r2SCAN+rVV10 gives ordered CsI0.75Cl0.25 (space group Cmmm, No. 65) a main component V_zz of the EFG tensor at Cl of 0.36 ×10²¹ V/m², a Cl-site field-gradient asymmetry parameter of 0.69, a modulus of the chlorine nuclear quadrupole coupling e²Qq/h of 0.713 MHz and a highest-frequency Cl NQR line of 0.383 MHz.

r2SCAN predicts that MgIn2GeN4 (space group I-42m, No. 121) has a main component V_zz of the EFG tensor at Mg of 2.01 ×10²¹ V/m², a Mg-site field-gradient asymmetry parameter of 0.00, a modulus of the magnesium nuclear quadrupole coupling e²Qq/h of 9.68 MHz, a highest-frequency Mg NQR line of 2.90 MHz, a main component V_zz of the EFG tensor at In of -2.91 ×10²¹ V/m² and an In-site field-gradient asymmetry parameter of 0.00.

r2SCAN predicts that YRu2Ga2B (space group P4/mmm, No. 123) has a main component V_zz of the EFG tensor at Y of -7.45 ×10²¹ V/m², an Y-site field-gradient asymmetry parameter of 0.00, a main component V_zz of the EFG tensor at Ru of -6.81 ×10²¹ V/m², a Ru-site field-gradient asymmetry parameter of 0.42, a modulus of the ruthenium nuclear quadrupole coupling e²Qq/h of 75.8 MHz and a highest-frequency Ru NQR line of 22.0 MHz.

r2SCAN predicts that Fr2HgF4 (space group I4/mmm, No. 139) has a main component V_zz of the EFG tensor at Fr of -4.84 ×10²¹ V/m² and a Fr-site field-gradient asymmetry parameter of 0.00.

r2SCAN+rVV10 predicts that TlIn3Br8 (space group C2/m) has a main component V_zz of the EFG tensor at Tl of -10.2 ×10²¹ V/m² and a Tl-site field-gradient asymmetry parameter of 0.19.

r2SCAN+rVV10 gives CsAsS (space group C2/m, No. 12) a main component V_zz of the EFG tensor at Cs of -9.71 ×10²¹ V/m², a Cs-site field-gradient asymmetry parameter of 0.67, a modulus of the cesium nuclear quadrupole coupling e²Qq/h of 0.805 MHz, a highest-frequency Cs NQR line of 0.164 MHz, a main component V_zz of the EFG tensor at As of -15.6 ×10²¹ V/m² and an As-site field-gradient asymmetry parameter of 0.27.

r2SCAN predicts that Ti6Au2ON (space group Fm-3m, No. 225) has a main component V_zz of the EFG tensor at Ti of -4.09 ×10²¹ V/m², a Ti-site field-gradient asymmetry parameter of 0.00, a modulus of the titanium nuclear quadrupole coupling e²Qq/h of 24.4 MHz, a highest-frequency Ti NQR line of 5.23 MHz, a main component V_zz of the EFG tensor at Au of 0.00 ×10²¹ V/m² and a main component V_zz of the EFG tensor at O of 0.00 ×10²¹ V/m².

r2SCAN predicts that CaGeSi (space group C2/m, No. 12) has a main component V_zz of the EFG tensor at Ca of -1.49 ×10²¹ V/m², a Ca-site field-gradient asymmetry parameter of 0.00, a modulus of the calcium nuclear quadrupole coupling e²Qq/h of 1.47 MHz, a highest-frequency Ca NQR line of 0.315 MHz, a main component V_zz of the EFG tensor at Ge of -7.91 ×10²¹ V/m² and a Ge-site field-gradient asymmetry parameter of 0.38.

r2SCAN predicts that Sc5Co2As (space group I4/mcm, No. 140) has a main component V_zz of the EFG tensor at Co of 2.30 ×10²¹ V/m², a Co-site field-gradient asymmetry parameter of 0.85, a modulus of the cobalt nuclear quadrupole coupling e²Qq/h of 23.3 MHz, a highest-frequency Co NQR line of 4.61 MHz, a main component V_zz of the EFG tensor at As of 5.94 ×10²¹ V/m² and an As-site field-gradient asymmetry parameter of 0.00.

r2SCAN predicts that Ag3Zn12Ga (space group P4/mmm, No. 123) has a main component V_zz of the EFG tensor at Ga of 1.07 ×10²¹ V/m², a Ga-site field-gradient asymmetry parameter of 0.00, a modulus of the gallium nuclear quadrupole coupling e²Qq/h of 4.44 MHz and a highest-frequency Ga NQR line of 2.22 MHz.

r2SCAN gives AgMnCrS4 (space group Imma) a main component V_zz of the EFG tensor at Cr of -1.37 ×10²¹ V/m², a Cr-site field-gradient asymmetry parameter of 0.84, a modulus of the chromium nuclear quadrupole coupling e²Qq/h of 4.95 MHz and a highest-frequency Cr NQR line of 2.75 MHz.

r2SCAN+rVV10 predicts that Fr2KInSb2 (space group Ibam, No. 72) has a main component V_zz of the EFG tensor at Fr of -15.6 ×10²¹ V/m², a Fr-site field-gradient asymmetry parameter of 0.32, a main component V_zz of the EFG tensor at K of 2.25 ×10²¹ V/m², a K-site field-gradient asymmetry parameter of 0.78, a modulus of the potassium nuclear quadrupole coupling e²Qq/h of 3.28 MHz and a highest-frequency K NQR line of 1.79 MHz.

r2SCAN gives Ba3Sr6Ca (space group P21/m) a main component V_zz of the EFG tensor at Ca of 0.40 ×10²¹ V/m², a Ca-site field-gradient asymmetry parameter of 0.50, a modulus of the calcium nuclear quadrupole coupling e²Qq/h of 0.391 MHz and a highest-frequency Ca NQR line of 0.082 MHz.

r2SCAN predicts that NbRh3 (space group P6_3/mmc, No. 194) has a main component V_zz of the EFG tensor at Nb of -2.29 ×10²¹ V/m², a Nb-site field-gradient asymmetry parameter of 0.00, a modulus of the niobium nuclear quadrupole coupling e²Qq/h of 17.7 MHz, a highest-frequency Nb NQR line of 2.96 MHz, a main component V_zz of the EFG tensor at Rh of 3.87 ×10²¹ V/m² and a Rh-site field-gradient asymmetry parameter of 0.73.

r2SCAN predicts that MnRh6Pd (space group P4/mmm, No. 123) has a main component V_zz of the EFG tensor at Mn of -0.27 ×10²¹ V/m², a Mn-site field-gradient asymmetry parameter of 0.00, a modulus of the manganese nuclear quadrupole coupling e²Qq/h of 2.16 MHz, a highest-frequency Mn NQR line of 0.648 MHz, a main component V_zz of the EFG tensor at Pd of -2.05 ×10²¹ V/m² and a Pd-site field-gradient asymmetry parameter of 0.00.

r2SCAN predicts that anti-ThCr2Si2-type Ce2BiO2 (space group I4/mmm, No. 139) has a main component V_zz of the EFG tensor at Bi of -48.1 ×10²¹ V/m², a Bi-site field-gradient asymmetry parameter of 0.05, a modulus of the bismuth nuclear quadrupole coupling e²Qq/h of 490 MHz, a highest-frequency Bi NQR line of 81.7 MHz, a main component V_zz of the EFG tensor at O of 0.39 ×10²¹ V/m² and an O-site field-gradient asymmetry parameter of 0.10.

r2SCAN+rVV10 gives PbYInCl6 (space group P-31c, No. 163) a main component V_zz of the EFG tensor at Pb of 5.80 ×10²¹ V/m², a Pb-site field-gradient asymmetry parameter of 0.00, a main component V_zz of the EFG tensor at Y of 0.55 ×10²¹ V/m², an Y-site field-gradient asymmetry parameter of 0.00, a main component V_zz of the EFG tensor at In of 1.00 ×10²¹ V/m² and an In-site field-gradient asymmetry parameter of 0.00.

r2SCAN gives Sc2Ni9Cu (space group P4/mmm, No. 123) a main component V_zz of the EFG tensor at Sc of -0.06 ×10²¹ V/m², a Sc-site field-gradient asymmetry parameter of 0.00, a modulus of the scandium nuclear quadrupole coupling e²Qq/h of 0.317 MHz, a highest-frequency Sc NQR line of 0.068 MHz, a main component V_zz of the EFG tensor at Cu of -0.23 ×10²¹ V/m² and a Cu-site field-gradient asymmetry parameter of 0.00.

r2SCAN gives AgPd(CO3)2 (space group P-1, No. 2) a main component V_zz of the EFG tensor at Ag of -5.76 ×10²¹ V/m², an Ag-site field-gradient asymmetry parameter of 0.34, a main component V_zz of the EFG tensor at C of 2.63 ×10²¹ V/m² and a C-site field-gradient asymmetry parameter of 0.26.

r2SCAN predicts that YSc2Ir3 (space group P4/mmm) has a main component V_zz of the EFG tensor at Y of -4.77 ×10²¹ V/m², an Y-site field-gradient asymmetry parameter of 0.00, a main component V_zz of the EFG tensor at Sc of -0.59 ×10²¹ V/m², a Sc-site field-gradient asymmetry parameter of 0.00, a modulus of the scandium nuclear quadrupole coupling e²Qq/h of 3.13 MHz and a highest-frequency Sc NQR line of 0.671 MHz.

r2SCAN predicts that ZrPt9Ga2 (space group P4/mmm, No. 123) has a main component V_zz of the EFG tensor at Zr of 0.11 ×10²¹ V/m², a Zr-site field-gradient asymmetry parameter of 0.00, a modulus of the zirconium nuclear quadrupole coupling e²Qq/h of 0.463 MHz, a highest-frequency Zr NQR line of 0.139 MHz, a main component V_zz of the EFG tensor at Ga of 0.06 ×10²¹ V/m² and a Ga-site field-gradient asymmetry parameter of 0.00.

r2SCAN gives Sr3Au4In2 (space group C2/m, No. 12) a main component V_zz of the EFG tensor at In of -10.2 ×10²¹ V/m², an In-site field-gradient asymmetry parameter of 0.91, a modulus of the indium nuclear quadrupole coupling e²Qq/h of 191 MHz and a highest-frequency In NQR line of 29.5 MHz.

r2SCAN gives La4AlSn3 (space group Pmm2, No. 25) a main component V_zz of the EFG tensor at Al of 1.85 ×10²¹ V/m², an Al-site field-gradient asymmetry parameter of 0.92, a modulus of the aluminum nuclear quadrupole coupling e²Qq/h of 6.55 MHz and a highest-frequency Al NQR line of 1.75 MHz.

r2SCAN gives Y3GaO (space group Cmcm, No. 63) a main component V_zz of the EFG tensor at Ga of 8.11 ×10²¹ V/m², a Ga-site field-gradient asymmetry parameter of 0.39, a modulus of the gallium nuclear quadrupole coupling e²Qq/h of 33.5 MHz, a highest-frequency Ga NQR line of 17.2 MHz, a main component V_zz of the EFG tensor at O of 1.15 ×10²¹ V/m² and an O-site field-gradient asymmetry parameter of 0.17.